ordered Ba₁.₅Sr₀.₅N₂I (space group P1) / HSE06 / formation energy: -1.0 eV per atom
Pb2O3 (space group P21/c) / r²SCAN+rVV10 / formation energy: -1.2 eV per atom; vs experiment: formation enthalpy -491.7 kJ/mol (298 K)